First-principles data

## Cu(111) (clean surface), TiBr4 adsorbed, 0.88 nm² cell
r2SCAN+rVV10 results
closest approach of the molecule's Ti to any surface Cu atom: 2.32 Å
closest approach of the molecule's Br to any surface Cu atom: 2.55 Å
relative lengthening of the molecule's most elongated Ti-Br bond upon adsorption: 11 %
net Bader charge on the adsorbed molecule: -0.50 e